ZnNaK2F6(110) surface (#225), 11.7 Å film by HSE06 (remark: doubtful: it includes the strain energy of another functional's geometry) → surface energy γ 0.36 J m⁻²
Al3PdCo2Zr3(10-10) surface (#189), 6.0 Å film by HSE06 (remark: doubtful: it includes the strain energy of another functional's geometry) → surface energy γ 2.25 J m⁻²
HgSr2Ge(110) surface (#225), 5.5 Å film by AM05 (remark: doubtful: it includes the strain energy of another functional's geometry) → surface energy γ 0.73 J m⁻²
Al3Pd4Zr(10-10) surface (#166), 6.3 Å film by PBEsol → surface energy γ 1.77 J m⁻²
Cu3NiPt(110) surface (#44), 8.4 Å film by AM05 (remark: doubtful: it includes the strain energy of another functional's geometry) → surface energy γ 2.00 J m⁻²
Pt2Fe(001) surface (#139), 17.0 Å film by r2SCAN → surface energy γ 1.60 J m⁻²
CuNb2O6 (copper niobate) (#2), (100)-oriented surface, 3.6 Å film by PBEsol+SOC (remark: not the ground state; doubtful: it includes the strain energy of another functional's geometry) → surface energy γ 0.59 J m⁻²
NiSnSb (R-3m), (0001) surface, 21.1 Å film by MACE-MPA-0 (machine-learned potential) → surface energy γ 0.35 J m⁻²
AlMo3V3(100) surface (#2), 10.2 Å film by PBEsol → surface energy γ 2.82 J m⁻²
SnGe3 (R-3), (11-20) surface, 5.2 Å film by r2SCAN+SOC (remark: doubtful: it includes the strain energy of another functional's geometry) → surface energy γ 0.63 J m⁻²
Tl2Se3 (C2/c), (010) surface, 9.4 Å film by WC (remark: doubtful: it includes the strain energy of another functional's geometry) → surface energy γ 0.26 J m⁻²
AuRu4Sc5(101) surface (#123), 9.4 Å film by WC (remark: doubtful: it includes the strain energy of another functional's geometry) → surface energy γ 2.28 J m⁻²
Cr2Mn (P-3m1), (10-10) surface, 10.2 Å film by vdW-DF3-opt1 (remark: doubtful: it includes the strain energy of another functional's geometry) → surface energy γ 3.48 J m⁻²
SnRuVTi(110) surface (#216), 6.7 Å film by HSE12s (remark: doubtful: it includes the strain energy of another functional's geometry) → surface energy γ 2.13 J m⁻²
Sc3BC3(110) surface (#123), 4.7 Å film by r2SCAN → surface energy γ 1.25 J m⁻²
CaTiF6 (calcium hexafluorotitanate) (#225), (001)-oriented surface, 12.3 Å film by PBEsol → surface energy γ 0.29 J m⁻²
Rb2NaZrOF5 (I4mm), (100) surface, 6.1 Å film by r2SCAN → surface energy γ 0.38 J m⁻²
Co5NiAl6 (P2/m), (100) surface, 18.0 Å film by r2SCAN → surface energy γ 2.24 J m⁻²
MnNi2 (I41/amd), (001) surface, 5.4 Å film by LDA (remark: doubtful: it includes the strain energy of another functional's geometry) → surface energy γ 2.71 J m⁻²
RbKNaSb (P-3m1), (10-10) surface, 9.7 Å film by MS1 (remark: doubtful: it includes the strain energy of another functional's geometry) → surface energy γ 0.40 J m⁻²
Zn4AgNi(100) surface (#12), 8.6 Å film by OFR2 (remark: doubtful: it includes the strain energy of another functional's geometry) → surface energy γ 1.00 J m⁻²
ordered W0.5Mo0.5(010) surface (#38), 8.9 Å film by r2SCAN → surface energy γ 3.30 J m⁻²
ordered Ga0.2Al0.8As0.6Sb0.4(100) surface (#119), 4.2 Å film by PBEsol → surface energy γ 0.58 J m⁻²
L12 Pd3Ti(311) surface (#221), 3.5 Å film by LDA (remark: doubtful: it includes the strain energy of another functional's geometry) → surface energy γ 2.52 J m⁻²